DFT (r2SCAN) run on In6Al [C2/m] finished: density of states within about 0.4 eV of the Fermi level = 0.420 states/eV per atom